Relaxed structures from a DFT study of these cases:
- a 2-atom Mg cluster on Mo(110)
- a single Mg adatom on Mo(110)
- a 3-atom Mg cluster on Mo(110)
- a 4-atom Mg cluster on Mo(110)
- a 5-atom Mg cluster on Mo(110)
- a 6-atom Mg cluster on Mo(110)

They can include metastable forms and reference structures, such as a clean host or a free molecule. Learned potentials proposed many of the starting structures, and made any amorphous part.

A slab (Mg3Mo96), relaxed in r2SCAN+rVV10 with the first 48 atoms held:
99
Lattice="10.8887 -7.6995 0 7.2591 10.266 0 0 0 25.2" pbc="T T F"
Mo 7.259 -5.133 2
Mo 9.981 -5.133 2
Mo 3.63 -2.566 2
Mo 6.352 -2.566 2
Mo 9.074 -2.566 2
Mo 11.796 -2.566 2
Mo 0 0 2
Mo 2.722 0 2
Mo 5.444 0 2
Mo 8.166 0 2
Mo 10.889 0 2
Mo 13.611 0 2
Mo 1.815 2.566 2
Mo 4.537 2.566 2
Mo 7.259 2.566 2
Mo 9.981 2.566 2
Mo 12.704 2.566 2
Mo 15.426 2.566 2
Mo 3.63 5.133 2
Mo 6.352 5.133 2
Mo 9.074 5.133 2
Mo 11.796 5.133 2
Mo 5.444 7.7 2
Mo 8.166 7.7 2
Mo 9.074 -6.416 4.223
Mo 5.444 -3.85 4.223
Mo 8.166 -3.85 4.223
Mo 10.889 -3.85 4.223
Mo 1.815 -1.283 4.223
Mo 4.537 -1.283 4.223
Mo 7.259 -1.283 4.223
Mo 9.981 -1.283 4.223
Mo 12.704 -1.283 4.223
Mo 0.907 1.283 4.223
Mo 3.63 1.283 4.223
Mo 6.352 1.283 4.223
Mo 9.074 1.283 4.223
Mo 11.796 1.283 4.223
Mo 14.518 1.283 4.223
Mo 2.722 3.85 4.223
Mo 5.444 3.85 4.223
Mo 8.166 3.85 4.223
Mo 10.889 3.85 4.223
Mo 13.611 3.85 4.223
Mo 4.537 6.416 4.223
Mo 7.259 6.416 4.223
Mo 9.981 6.416 4.223
Mo 6.352 8.983 4.223
Mo 7.261 -5.128 6.446
Mo 9.984 -5.135 6.446
Mo 6.346 -2.562 6.438
Mo 9.07 -2.57 6.446
Mo 5.446 0.006 6.449
Mo 8.166 0.006 6.449
Mo 10.892 0.003 6.439
Mo 12.702 2.562 6.439
Mo 11.79 5.131 6.448
Mo 10.883 7.695 6.449
Mo 11.804 -2.571 6.451
Mo 0.001 0.002 6.456
Mo 2.722 0 6.458
Mo 13.616 -0.004 6.45
Mo 1.813 2.565 6.456
Mo 4.534 2.563 6.455
Mo 7.258 2.57 6.454
Mo 9.977 2.57 6.453
Mo 15.432 2.56 6.451
Mo 3.629 5.131 6.453
Mo 6.351 5.134 6.455
Mo 9.07 5.133 6.454
Mo 5.446 7.7 6.452
Mo 8.168 7.703 6.455
Mo 11.791 -6.412 8.594
Mo 13.606 -3.85 8.592
Mo 8.159 -3.844 8.639
Mo 10.896 -3.842 8.617
Mo 1.822 -1.281 8.597
Mo 4.535 -1.282 8.605
Mo 10.023 -1.252 8.563
Mo 12.716 -1.299 8.607
Mo 15.417 -1.277 8.589
Mo 7.305 -1.237 8.615
Mo 3.63 1.275 8.598
Mo 6.337 1.29 8.599
Mo 9.061 1.288 8.594
Mo 11.799 1.281 8.563
Mo 14.537 1.277 8.606
Mo 17.239 1.288 8.592
Mo 5.449 3.846 8.587
Mo 13.595 3.8 8.563
Mo 16.328 3.84 8.616
Mo 8.16 3.854 8.595
Mo 10.88 3.86 8.594
Mo 7.265 6.413 8.586
Mo 9.97 6.428 8.599
Mo 12.675 6.358 8.616
Mg 9.196 -2.525 10.875
Mg 6.057 -2.357 10.875
Mg 14.518 5.005 10.876

A slab (Mg3Mo96), relaxed in r2SCAN+rVV10 with the first 48 atoms held:
99
Lattice="10.8887 -7.6995 0 7.2591 10.266 0 0 0 25.2" pbc="T T F"
Mo 7.259 -5.133 2
Mo 9.981 -5.133 2
Mo 3.63 -2.566 2
Mo 6.352 -2.566 2
Mo 9.074 -2.566 2
Mo 11.796 -2.566 2
Mo 0 0 2
Mo 2.722 0 2
Mo 5.444 0 2
Mo 8.166 0 2
Mo 10.889 0 2
Mo 13.611 0 2
Mo 1.815 2.566 2
Mo 4.537 2.566 2
Mo 7.259 2.566 2
Mo 9.981 2.566 2
Mo 12.704 2.566 2
Mo 15.426 2.566 2
Mo 3.63 5.133 2
Mo 6.352 5.133 2
Mo 9.074 5.133 2
Mo 11.796 5.133 2
Mo 5.444 7.7 2
Mo 8.166 7.7 2
Mo 9.074 -6.416 4.223
Mo 5.444 -3.85 4.223
Mo 8.166 -3.85 4.223
Mo 10.889 -3.85 4.223
Mo 1.815 -1.283 4.223
Mo 4.537 -1.283 4.223
Mo 7.259 -1.283 4.223
Mo 9.981 -1.283 4.223
Mo 12.704 -1.283 4.223
Mo 0.907 1.283 4.223
Mo 3.63 1.283 4.223
Mo 6.352 1.283 4.223
Mo 9.074 1.283 4.223
Mo 11.796 1.283 4.223
Mo 14.518 1.283 4.223
Mo 2.722 3.85 4.223
Mo 5.444 3.85 4.223
Mo 8.166 3.85 4.223
Mo 10.889 3.85 4.223
Mo 13.611 3.85 4.223
Mo 4.537 6.416 4.223
Mo 7.259 6.416 4.223
Mo 9.981 6.416 4.223
Mo 6.352 8.983 4.223
Mo 9.977 -5.139 6.44
Mo 9.06 -2.562 6.444
Mo 2.718 -0.006 6.441
Mo 5.453 -0.012 6.444
Mo 13.604 0.009 6.446
Mo 3.628 5.13 6.438
Mo 6.362 5.13 6.446
Mo 5.454 7.713 6.431
Mo 6.353 -2.564 6.452
Mo 11.803 -2.567 6.451
Mo 0.005 0.008 6.455
Mo 8.166 -0.001 6.461
Mo 10.89 0.004 6.457
Mo 1.815 2.567 6.452
Mo 4.535 2.573 6.451
Mo 7.263 2.569 6.456
Mo 9.977 2.561 6.457
Mo 12.702 2.567 6.454
Mo 15.419 2.567 6.454
Mo 9.075 5.132 6.454
Mo 11.796 5.132 6.454
Mo 14.513 5.132 6.452
Mo 8.169 7.693 6.454
Mo 10.889 7.694 6.453
Mo 10.852 -3.889 8.547
Mo 3.603 1.236 8.548
Mo 4.58 6.479 8.514
Mo 9.071 -6.409 8.58
Mo 5.448 -3.846 8.587
Mo 8.163 -3.835 8.6
Mo 1.821 -1.283 8.581
Mo 4.551 -1.281 8.6
Mo 7.266 -1.275 8.604
Mo 9.987 -1.289 8.624
Mo 12.736 -1.263 8.648
Mo 0.912 1.29 8.615
Mo 6.347 1.286 8.623
Mo 9.066 1.273 8.606
Mo 11.788 1.277 8.602
Mo 14.502 1.291 8.6
Mo 8.163 3.839 8.602
Mo 10.885 3.845 8.586
Mo 13.607 3.849 8.59
Mo 5.451 3.886 8.65
Mo 7.272 6.403 8.6
Mo 9.981 6.412 8.59
Mo 6.353 8.984 8.575
Mo 2.7 3.816 8.725
Mg 11.591 -2.59 10.852
Mg 4.587 2.36 10.854
Mg 3.812 5.381 10.862

A slab (Mg3Mo96), relaxed in RPBE with the first 48 atoms held:
99
Lattice="10.9981 -7.7769 0 7.3321 10.3691 0 0 0 25.4533" pbc="T T F"
Mo 7.332 -5.185 2.02
Mo 10.081 -5.185 2.02
Mo 3.667 -2.592 2.02
Mo 6.416 -2.592 2.02
Mo 9.165 -2.592 2.02
Mo 11.915 -2.592 2.02
Mo 0 0 2.02
Mo 2.749 0 2.02
Mo 5.499 0 2.02
Mo 8.248 0 2.02
Mo 10.998 0 2.02
Mo 13.748 0 2.02
Mo 1.833 2.592 2.02
Mo 4.583 2.592 2.02
Mo 7.332 2.592 2.02
Mo 10.081 2.592 2.02
Mo 12.832 2.592 2.02
Mo 15.581 2.592 2.02
Mo 3.667 5.185 2.02
Mo 6.416 5.185 2.02
Mo 9.165 5.185 2.02
Mo 11.915 5.185 2.02
Mo 5.499 7.777 2.02
Mo 8.248 7.777 2.02
Mo 9.165 -6.481 4.265
Mo 5.499 -3.889 4.265
Mo 8.248 -3.889 4.265
Mo 10.998 -3.889 4.265
Mo 1.833 -1.296 4.265
Mo 4.583 -1.296 4.265
Mo 7.332 -1.296 4.265
Mo 10.081 -1.296 4.265
Mo 12.832 -1.296 4.265
Mo 0.916 1.296 4.265
Mo 3.667 1.296 4.265
Mo 6.416 1.296 4.265
Mo 9.165 1.296 4.265
Mo 11.915 1.296 4.265
Mo 14.664 1.296 4.265
Mo 2.749 3.889 4.265
Mo 5.499 3.889 4.265
Mo 8.248 3.889 4.265
Mo 10.998 3.889 4.265
Mo 13.748 3.889 4.265
Mo 4.583 6.48 4.265
Mo 7.332 6.48 4.265
Mo 10.081 6.48 4.265
Mo 6.416 9.073 4.265
Mo 7.331 -5.183 6.519
Mo 10.082 -5.184 6.524
Mo 3.667 -2.591 6.508
Mo 6.423 -2.595 6.513
Mo 9.166 -2.593 6.514
Mo 11.914 -2.593 6.524
Mo 0.002 0 6.518
Mo 2.744 0.006 6.513
Mo 5.499 0 6.509
Mo 8.254 -0.006 6.513
Mo 10.996 0 6.519
Mo 13.746 -0.002 6.522
Mo 1.832 2.593 6.514
Mo 4.575 2.595 6.513
Mo 7.331 2.591 6.508
Mo 10.09 2.589 6.519
Mo 12.831 2.592 6.516
Mo 15.582 2.595 6.521
Mo 3.667 5.183 6.519
Mo 6.41 5.191 6.519
Mo 9.165 5.185 6.492
Mo 11.92 5.178 6.519
Mo 5.499 7.777 6.516
Mo 8.241 7.78 6.519
Mo 8.273 3.923 8.643
Mo 10.057 6.445 8.643
Mo 8.247 -3.891 8.67
Mo 10.998 -3.888 8.671
Mo 4.578 -1.303 8.699
Mo 7.357 -1.314 8.673
Mo 10.083 -1.294 8.67
Mo 12.834 -1.292 8.67
Mo 15.576 -1.291 8.671
Mo 0.915 1.294 8.67
Mo 3.641 1.314 8.673
Mo 6.42 1.303 8.699
Mo 9.177 1.297 8.692
Mo 11.921 1.293 8.671
Mo 14.664 1.296 8.67
Mo 17.407 1.299 8.671
Mo 2.751 3.891 8.67
Mo 5.495 3.9 8.692
Mo 11.006 3.883 8.688
Mo 13.752 3.883 8.671
Mo 16.494 3.885 8.67
Mo 7.324 6.486 8.688
Mo 12.835 6.469 8.692
Mo 9.152 9.073 8.691
Mg 5.5 -0.001 11.013
Mg 7.355 2.626 10.965
Mg 10.972 7.746 10.964

A slab (Mg3Mo96), relaxed in PBEsol with the first 48 atoms held:
99
Lattice="10.8412 -7.6659 0 7.2275 10.2212 0 0 0 25.0901" pbc="T T F"
Mo 7.227 -5.111 1.991
Mo 9.938 -5.111 1.991
Mo 3.614 -2.555 1.991
Mo 6.324 -2.555 1.991
Mo 9.034 -2.555 1.991
Mo 11.745 -2.555 1.991
Mo 0 0 1.991
Mo 2.71 0 1.991
Mo 5.42 0 1.991
Mo 8.13 0 1.991
Mo 10.841 0 1.991
Mo 13.552 0 1.991
Mo 1.807 2.555 1.991
Mo 4.517 2.555 1.991
Mo 7.227 2.555 1.991
Mo 9.937 2.555 1.991
Mo 12.649 2.555 1.991
Mo 15.359 2.555 1.991
Mo 3.614 5.111 1.991
Mo 6.324 5.111 1.991
Mo 9.035 5.111 1.991
Mo 11.745 5.111 1.991
Mo 5.42 7.666 1.991
Mo 8.13 7.666 1.991
Mo 9.034 -6.388 4.205
Mo 5.42 -3.833 4.205
Mo 8.13 -3.833 4.205
Mo 10.841 -3.833 4.205
Mo 1.807 -1.277 4.205
Mo 4.517 -1.277 4.205
Mo 7.227 -1.278 4.205
Mo 9.938 -1.278 4.205
Mo 12.649 -1.277 4.205
Mo 0.903 1.277 4.205
Mo 3.614 1.277 4.205
Mo 6.324 1.277 4.205
Mo 9.034 1.277 4.205
Mo 11.745 1.277 4.205
Mo 14.455 1.277 4.205
Mo 2.71 3.833 4.205
Mo 5.42 3.833 4.205
Mo 8.13 3.833 4.205
Mo 10.841 3.833 4.205
Mo 13.552 3.833 4.205
Mo 4.517 6.388 4.205
Mo 7.227 6.388 4.205
Mo 9.938 6.388 4.205
Mo 6.324 8.944 4.205
Mo 7.227 -5.109 6.421
Mo 9.938 -5.11 6.426
Mo 3.615 -2.553 6.409
Mo 6.332 -2.559 6.418
Mo 9.035 -2.556 6.417
Mo 11.744 -2.556 6.426
Mo 0.002 0 6.421
Mo 2.704 0.006 6.418
Mo 5.421 0 6.409
Mo 8.137 -0.006 6.418
Mo 10.839 0 6.421
Mo 13.55 -0.003 6.424
Mo 1.806 2.556 6.417
Mo 4.509 2.559 6.418
Mo 7.226 2.553 6.409
Mo 9.947 2.552 6.421
Mo 12.649 2.555 6.419
Mo 15.36 2.558 6.424
Mo 3.614 5.109 6.421
Mo 6.317 5.118 6.421
Mo 9.034 5.111 6.395
Mo 11.751 5.104 6.421
Mo 5.42 7.666 6.419
Mo 8.122 7.67 6.421
Mo 11.742 -6.389 8.549
Mo 8.131 -3.836 8.549
Mo 10.841 -3.833 8.549
Mo 13.552 -3.83 8.549
Mo 9.941 -1.277 8.549
Mo 12.65 -1.275 8.546
Mo 15.354 -1.273 8.549
Mo 11.75 1.276 8.549
Mo 14.455 1.278 8.545
Mo 17.16 1.28 8.549
Mo 13.555 3.828 8.549
Mo 16.26 3.83 8.546
Mo 8.157 3.87 8.512
Mo 9.911 6.351 8.512
Mo 4.51 -1.287 8.567
Mo 7.252 -1.296 8.552
Mo 3.589 1.295 8.552
Mo 6.331 1.288 8.569
Mo 9.047 1.276 8.57
Mo 5.415 3.845 8.569
Mo 10.853 3.825 8.567
Mo 7.216 6.397 8.567
Mo 12.655 6.376 8.569
Mo 9.02 8.946 8.569
Mg 5.421 -0.001 10.832
Mg 7.262 2.606 10.792
Mg 10.806 7.617 10.79

A slab (Mg4Mo96), relaxed in r2SCAN+rVV10 with the first 48 atoms held:
100
Lattice="10.8887 -7.6995 0 7.2591 10.266 0 0 0 25.2" pbc="T T F"
Mo 7.259 -5.133 2
Mo 9.981 -5.133 2
Mo 3.63 -2.566 2
Mo 6.352 -2.566 2
Mo 9.074 -2.566 2
Mo 11.796 -2.566 2
Mo 0 0 2
Mo 2.722 0 2
Mo 5.444 0 2
Mo 8.166 0 2
Mo 10.889 0 2
Mo 13.611 0 2
Mo 1.815 2.566 2
Mo 4.537 2.566 2
Mo 7.259 2.566 2
Mo 9.981 2.566 2
Mo 12.704 2.566 2
Mo 15.426 2.566 2
Mo 3.63 5.133 2
Mo 6.352 5.133 2
Mo 9.074 5.133 2
Mo 11.796 5.133 2
Mo 5.444 7.7 2
Mo 8.166 7.7 2
Mo 9.074 -6.416 4.223
Mo 5.444 -3.85 4.223
Mo 8.166 -3.85 4.223
Mo 10.889 -3.85 4.223
Mo 1.815 -1.283 4.223
Mo 4.537 -1.283 4.223
Mo 7.259 -1.283 4.223
Mo 9.981 -1.283 4.223
Mo 12.704 -1.283 4.223
Mo 0.907 1.283 4.223
Mo 3.63 1.283 4.223
Mo 6.352 1.283 4.223
Mo 9.074 1.283 4.223
Mo 11.796 1.283 4.223
Mo 14.518 1.283 4.223
Mo 2.722 3.85 4.223
Mo 5.444 3.85 4.223
Mo 8.166 3.85 4.223
Mo 10.889 3.85 4.223
Mo 13.611 3.85 4.223
Mo 4.537 6.416 4.223
Mo 7.259 6.416 4.223
Mo 9.981 6.416 4.223
Mo 6.352 8.983 4.223
Mo 7.26 -5.126 6.447
Mo 9.98 -5.14 6.446
Mo 6.347 -2.561 6.442
Mo 9.074 -2.569 6.444
Mo 11.801 -2.569 6.446
Mo 8.159 0.009 6.449
Mo 10.89 0.008 6.437
Mo 13.609 -0.008 6.437
Mo 12.698 2.569 6.446
Mo 15.425 2.569 6.444
Mo 5.452 7.69 6.449
Mo 7.263 10.26 6.442
Mo 3.631 -2.565 6.456
Mo 2.721 -0.002 6.456
Mo 5.441 0 6.454
Mo 1.814 2.567 6.46
Mo 4.534 2.563 6.455
Mo 7.258 2.566 6.453
Mo 9.979 2.571 6.451
Mo 3.632 5.129 6.451
Mo 6.352 5.133 6.453
Mo 9.077 5.137 6.455
Mo 11.797 5.132 6.46
Mo 8.169 7.7 6.454
Mo 8.189 -3.825 8.619
Mo 10.915 -3.801 8.638
Mo 1.806 -1.278 8.595
Mo 4.545 -1.288 8.595
Mo 7.253 -1.264 8.607
Mo 12.711 -1.296 8.582
Mo 10.005 -1.228 8.555
Mo 14.495 1.228 8.555
Mo 0.919 1.291 8.61
Mo 3.624 1.282 8.594
Mo 6.354 1.284 8.591
Mo 9.057 1.293 8.609
Mo 11.789 1.295 8.582
Mo 2.733 3.835 8.607
Mo 8.175 3.844 8.589
Mo 13.585 3.801 8.638
Mo 16.311 3.825 8.619
Mo 5.436 3.856 8.589
Mo 10.878 3.864 8.607
Mo 4.554 6.407 8.609
Mo 7.256 6.415 8.591
Mo 9.987 6.417 8.594
Mo 12.691 6.409 8.61
Mo 6.358 8.964 8.608
Mg 10.178 -5.3 10.915
Mg 7.062 -4.966 10.915
Mg 9.075 -2.393 10.869
Mg 15.423 2.393 10.869

A slab (Mg4Mo96), relaxed in r2SCAN+rVV10 with the first 48 atoms held:
100
Lattice="10.8887 -7.6995 0 7.2591 10.266 0 0 0 25.2" pbc="T T F"
Mo 7.259 -5.133 2
Mo 9.981 -5.133 2
Mo 3.63 -2.566 2
Mo 6.352 -2.566 2
Mo 9.074 -2.566 2
Mo 11.796 -2.566 2
Mo 0 0 2
Mo 2.722 0 2
Mo 5.444 0 2
Mo 8.166 0 2
Mo 10.889 0 2
Mo 13.611 0 2
Mo 1.815 2.566 2
Mo 4.537 2.566 2
Mo 7.259 2.566 2
Mo 9.981 2.566 2
Mo 12.704 2.566 2
Mo 15.426 2.566 2
Mo 3.63 5.133 2
Mo 6.352 5.133 2
Mo 9.074 5.133 2
Mo 11.796 5.133 2
Mo 5.444 7.7 2
Mo 8.166 7.7 2
Mo 9.074 -6.416 4.223
Mo 5.444 -3.85 4.223
Mo 8.166 -3.85 4.223
Mo 10.889 -3.85 4.223
Mo 1.815 -1.283 4.223
Mo 4.537 -1.283 4.223
Mo 7.259 -1.283 4.223
Mo 9.981 -1.283 4.223
Mo 12.704 -1.283 4.223
Mo 0.907 1.283 4.223
Mo 3.63 1.283 4.223
Mo 6.352 1.283 4.223
Mo 9.074 1.283 4.223
Mo 11.796 1.283 4.223
Mo 14.518 1.283 4.223
Mo 2.722 3.85 4.223
Mo 5.444 3.85 4.223
Mo 8.166 3.85 4.223
Mo 10.889 3.85 4.223
Mo 13.611 3.85 4.223
Mo 4.537 6.416 4.223
Mo 7.259 6.416 4.223
Mo 9.981 6.416 4.223
Mo 6.352 8.983 4.223
Mo 9.978 -5.137 6.435
Mo 9.067 -2.565 6.447
Mo 11.8 -2.561 6.447
Mo 10.887 0.001 6.444
Mo 13.607 -0.006 6.447
Mo 1.819 2.561 6.447
Mo 12.7 2.572 6.447
Mo 15.428 2.571 6.435
Mo 3.631 5.132 6.444
Mo 5.451 7.698 6.447
Mo 7.253 -5.129 6.452
Mo 3.63 -2.567 6.455
Mo 6.348 -2.566 6.453
Mo 0.006 -0.004 6.452
Mo 2.724 -0.003 6.453
Mo 5.448 0.005 6.453
Mo 8.161 -0.003 6.451
Mo 4.537 2.56 6.451
Mo 7.259 2.567 6.455
Mo 9.982 2.573 6.451
Mo 6.357 5.136 6.451
Mo 9.071 5.128 6.452
Mo 11.794 5.136 6.453
Mo 8.17 7.699 6.453
Mo 9.074 -6.416 8.561
Mo 5.445 -3.85 8.592
Mo 10.853 -3.901 8.554
Mo 13.563 -3.893 8.628
Mo 8.15 -3.834 8.601
Mo 1.814 -1.283 8.592
Mo 4.537 -1.282 8.585
Mo 7.255 -1.273 8.599
Mo 9.957 -1.343 8.627
Mo 12.703 -1.283 8.647
Mo 15.45 -1.223 8.627
Mo 0.927 1.273 8.601
Mo 3.641 1.283 8.599
Mo 6.359 1.293 8.6
Mo 9.074 1.283 8.607
Mo 11.844 1.327 8.627
Mo 14.554 1.334 8.555
Mo 5.444 3.85 8.607
Mo 8.159 3.84 8.6
Mo 10.877 3.85 8.599
Mo 13.591 3.86 8.601
Mo 7.263 6.406 8.598
Mo 9.981 6.416 8.585
Mo 6.368 8.967 8.601
Mg 11.699 -2.703 10.894
Mg 13.707 0.136 10.894
Mg 10.568 0.227 10.884
Mg 3.951 4.906 10.884

A slab (Mg4Mo96), relaxed in r2SCAN+rVV10 with the first 48 atoms held:
100
Lattice="10.8887 -7.6995 0 7.2591 10.266 0 0 0 25.2" pbc="T T F"
Mo 7.259 -5.133 2
Mo 9.981 -5.133 2
Mo 3.63 -2.566 2
Mo 6.352 -2.566 2
Mo 9.074 -2.566 2
Mo 11.796 -2.566 2
Mo 0 0 2
Mo 2.722 0 2
Mo 5.444 0 2
Mo 8.166 0 2
Mo 10.889 0 2
Mo 13.611 0 2
Mo 1.815 2.566 2
Mo 4.537 2.566 2
Mo 7.259 2.566 2
Mo 9.981 2.566 2
Mo 12.704 2.566 2
Mo 15.426 2.566 2
Mo 3.63 5.133 2
Mo 6.352 5.133 2
Mo 9.074 5.133 2
Mo 11.796 5.133 2
Mo 5.444 7.7 2
Mo 8.166 7.7 2
Mo 9.074 -6.416 4.223
Mo 5.444 -3.85 4.223
Mo 8.166 -3.85 4.223
Mo 10.889 -3.85 4.223
Mo 1.815 -1.283 4.223
Mo 4.537 -1.283 4.223
Mo 7.259 -1.283 4.223
Mo 9.981 -1.283 4.223
Mo 12.704 -1.283 4.223
Mo 0.907 1.283 4.223
Mo 3.63 1.283 4.223
Mo 6.352 1.283 4.223
Mo 9.074 1.283 4.223
Mo 11.796 1.283 4.223
Mo 14.518 1.283 4.223
Mo 2.722 3.85 4.223
Mo 5.444 3.85 4.223
Mo 8.166 3.85 4.223
Mo 10.889 3.85 4.223
Mo 13.611 3.85 4.223
Mo 4.537 6.416 4.223
Mo 7.259 6.416 4.223
Mo 9.981 6.416 4.223
Mo 6.352 8.983 4.223
Mo 7.251 -5.128 6.448
Mo 9.984 -5.132 6.441
Mo 11.796 -2.57 6.441
Mo 10.881 0.006 6.448
Mo 13.614 0.005 6.439
Mo 1.819 2.564 6.447
Mo 15.422 2.562 6.439
Mo 3.638 5.135 6.443
Mo 7.26 10.257 6.443
Mo 3.633 -2.565 6.454
Mo 6.354 -2.565 6.457
Mo 9.072 -2.565 6.45
Mo 2.718 -0.004 6.451
Mo 5.445 -0.001 6.456
Mo 8.166 -0.002 6.457
Mo 4.54 2.572 6.451
Mo 7.259 2.562 6.454
Mo 9.98 2.564 6.453
Mo 12.7 2.569 6.452
Mo 6.353 5.133 6.455
Mo 9.074 5.133 6.454
Mo 11.797 5.135 6.453
Mo 5.447 7.697 6.458
Mo 8.167 7.698 6.455
Mo 11.762 -6.445 8.633
Mo 8.163 -3.852 8.619
Mo 10.895 -3.854 8.618
Mo 5.448 -3.849 8.593
Mo 13.626 -3.808 8.633
Mo 1.829 -1.284 8.595
Mo 4.541 -1.28 8.598
Mo 7.266 -1.288 8.598
Mo 9.983 -1.279 8.619
Mo 12.718 -1.235 8.552
Mo 3.642 1.274 8.599
Mo 6.35 1.278 8.597
Mo 9.075 1.279 8.594
Mo 11.781 1.292 8.605
Mo 14.516 1.285 8.571
Mo 5.449 3.837 8.595
Mo 10.895 3.845 8.59
Mo 16.292 3.82 8.552
Mo 8.164 3.85 8.585
Mo 13.598 3.86 8.605
Mo 4.546 6.41 8.597
Mo 7.262 6.415 8.592
Mo 9.98 6.419 8.585
Mo 6.361 8.976 8.597
Mg 9.906 -5.217 10.897
Mg 11.85 -2.468 10.897
Mg 2.204 2.291 10.932
Mg 11.568 -4.331 13.362

A slab (Mg4Mo96), relaxed in RPBE with the first 48 atoms held:
100
Lattice="10.9981 -7.7769 0 7.3321 10.3691 0 0 0 25.4533" pbc="T T F"
Mo 7.332 -5.185 2.02
Mo 10.081 -5.185 2.02
Mo 3.667 -2.592 2.02
Mo 6.416 -2.592 2.02
Mo 9.165 -2.592 2.02
Mo 11.915 -2.592 2.02
Mo 0 0 2.02
Mo 2.749 0 2.02
Mo 5.499 0 2.02
Mo 8.248 0 2.02
Mo 10.998 0 2.02
Mo 13.748 0 2.02
Mo 1.833 2.592 2.02
Mo 4.583 2.592 2.02
Mo 7.332 2.592 2.02
Mo 10.081 2.592 2.02
Mo 12.832 2.592 2.02
Mo 15.581 2.592 2.02
Mo 3.667 5.185 2.02
Mo 6.416 5.185 2.02
Mo 9.165 5.185 2.02
Mo 11.915 5.185 2.02
Mo 5.499 7.777 2.02
Mo 8.248 7.777 2.02
Mo 9.165 -6.481 4.265
Mo 5.499 -3.889 4.265
Mo 8.248 -3.889 4.265
Mo 10.998 -3.889 4.265
Mo 1.833 -1.296 4.265
Mo 4.583 -1.296 4.265
Mo 7.332 -1.296 4.265
Mo 10.081 -1.296 4.265
Mo 12.832 -1.296 4.265
Mo 0.916 1.296 4.265
Mo 3.667 1.296 4.265
Mo 6.416 1.296 4.265
Mo 9.165 1.296 4.265
Mo 11.915 1.296 4.265
Mo 14.664 1.296 4.265
Mo 2.749 3.889 4.265
Mo 5.499 3.889 4.265
Mo 8.248 3.889 4.265
Mo 10.998 3.889 4.265
Mo 13.748 3.889 4.265
Mo 4.583 6.48 4.265
Mo 7.332 6.48 4.265
Mo 10.081 6.48 4.265
Mo 6.416 9.073 4.265
Mo 7.332 -5.178 6.51
Mo 10.081 -5.191 6.51
Mo 12.83 -5.182 6.526
Mo 3.668 -2.591 6.522
Mo 6.411 -2.587 6.508
Mo 9.167 -2.593 6.507
Mo 11.919 -2.593 6.51
Mo 2.747 -0.002 6.522
Mo 5.497 -0.002 6.52
Mo 8.242 0.009 6.515
Mo 11.001 0.01 6.501
Mo 13.745 -0.01 6.502
Mo 4.579 2.587 6.52
Mo 7.331 2.592 6.517
Mo 10.079 2.596 6.516
Mo 12.827 2.593 6.51
Mo 15.579 2.593 6.507
Mo 3.668 5.181 6.516
Mo 6.417 5.185 6.518
Mo 9.168 5.189 6.52
Mo 11.915 5.182 6.526
Mo 5.506 7.768 6.515
Mo 8.251 7.779 6.52
Mo 7.336 10.363 6.508
Mo 10.099 -1.249 8.64
Mo 14.646 1.249 8.64
Mo 8.268 -3.871 8.692
Mo 11.016 -3.848 8.719
Mo 4.595 -1.302 8.673
Mo 7.332 -1.277 8.691
Mo 12.834 -1.309 8.658
Mo 0.927 1.306 8.692
Mo 3.662 1.295 8.671
Mo 6.417 1.299 8.669
Mo 9.15 1.305 8.683
Mo 11.911 1.309 8.658
Mo 13.729 3.847 8.719
Mo 2.758 3.877 8.682
Mo 5.494 3.891 8.668
Mo 8.253 3.886 8.668
Mo 10.99 3.9 8.682
Mo 16.478 3.87 8.692
Mo 4.598 6.472 8.683
Mo 7.33 6.477 8.669
Mo 10.086 6.482 8.671
Mo 12.82 6.471 8.692
Mo 6.416 9.054 8.691
Mo 9.153 9.079 8.673
Mg 10.3 -5.376 11.049
Mg 7.112 -4.993 11.049
Mg 9.162 -2.45 10.998
Mg 15.583 2.451 10.999
